With DFT-r2SCAN, we obtain for La3RuIn (P21/m) a ΔHf of -0.45 eV atom⁻¹.